At the r2SCAN level, Ir_i migration in tantalum disilicide (TaSi2) (space group No. 180) shows an Ir magnetic moment at the saddle point of 0 Bohr magnetons, a transition-state relaxation volume of 21.6 Å3, a shortest Ir-Si interatomic distance at the saddle point of 2.21 Å and a shortest Ir-Ta interatomic distance at the saddle point of 2.61 Å.